When Ge diffusing by the vacancy mechanism in Ta2AlC [P63/mmc, No. 194] (on Al's site, paired with a vacancy of Al) is calculated with r2SCAN, the magnetic moment of Ge (at the transition state) is 0 μB, the relaxation volume (at the transition state) is -0.7 Å³, the shortest Ge-Ta distance (at the transition state) is 2.78 Å and the shortest Ge-Al distance (at the transition state) is 3.09 Å.